1. unsupported (-111) nanosheet comprising 6 cationic layers of m-Hf0.5Zr0.5O2 (P21/c), Hf and Zr in alternate planes, with 2 H2O taken up on each face, doped with 2 N for O and 1 O vacancy per 44 Å² cell, dopants in the second cation layer at the face with the higher vacuum level before doping: r2SCAN+rVV10 (remark: not checked against measurements) mean number of cations bound to N 4, mean bond length of N 2.130 Å, mean Bader charge of N -1.69 e, shortest distance from O vacancy to N 2.26 Å, shortest distance from N to N 3.70 Å, mean change in the bond vectors far from the dopants 0.01 Å